Calculated properties

Zn2SSe (space group P-4m2, tetragonal) | HSE06 hybrid DFT | calculated minimum vertical band gap: 2.853 eV
indium gallium nitride InGa5N6 (space group Cm, monoclinic), +3% biaxial strain in the (001) plane | HSE06@PBE | calculated minimum vertical band gap: 2.150 eV